ZrMn4Ge6 (Fmm2); r²SCAN (remark: metallic, and in good metals electrons carry most of the heat); bulk over shear modulus 1.88; longitudinal sound speed 4.84 km/s; transverse sound speed 2.70 km/s; mean sound speed 3.01 km/s; Debye temperature 355 K; minimum lattice thermal conductivity 0.90 W/(m K)
C5H11NNiO7S (P21); r2SCAN+rVV10; bulk over shear modulus 2.95; longitudinal sound speed 4.32 km/s; transverse sound speed 2.09 km/s; mean sound speed 2.35 km/s; Debye temperature 337 K; minimum lattice thermal conductivity 1.1 W/(m K)
Ba4Ca3Mg (P4/mmm); r²SCAN (remark: metallic, and in good metals electrons carry most of the heat); bulk over shear modulus 1.98; longitudinal sound speed 2.76 km/s; transverse sound speed 1.52 km/s; mean sound speed 1.69 km/s; Debye temperature 135 K; minimum lattice thermal conductivity 0.23 W/(m K)
Ba2MnHfO6 (Fm-3m); r2SCAN+U; bulk over shear modulus 1.50; longitudinal sound speed 6.54 km/s; transverse sound speed 3.88 km/s; mean sound speed 4.30 km/s; Debye temperature 543 K; minimum lattice thermal conductivity 1.4 W/(m K)
YGa2Sb (P4/mmm); r²SCAN (remark: metallic, and in good metals electrons carry most of the heat); bulk over shear modulus 1.93; longitudinal sound speed 4.12 km/s; transverse sound speed 2.28 km/s; mean sound speed 2.54 km/s; Debye temperature 270 K; minimum lattice thermal conductivity 0.62 W/(m K)
Pb2Mn3(HPO4)2(PO4)2 (P21/c); r2SCAN+U; bulk over shear modulus 2.16; longitudinal sound speed 4.51 km/s; transverse sound speed 2.41 km/s; mean sound speed 2.70 km/s; Debye temperature 347 K; minimum lattice thermal conductivity 0.97 W/(m K)
LaGdO2 (R-3m); r²SCAN (remark: metallic, and in good metals electrons carry most of the heat); bulk over shear modulus 1.54; longitudinal sound speed 5.20 km/s; transverse sound speed 3.07 km/s; mean sound speed 3.40 km/s; Debye temperature 402 K; minimum lattice thermal conductivity 1.0 W/(m K)
LaAuIn3 (I4mm); r²SCAN (remark: metallic, and in good metals electrons carry most of the heat); bulk over shear modulus 2.47; longitudinal sound speed 3.53 km/s; transverse sound speed 1.81 km/s; mean sound speed 2.03 km/s; Debye temperature 205 K; minimum lattice thermal conductivity 0.46 W/(m K)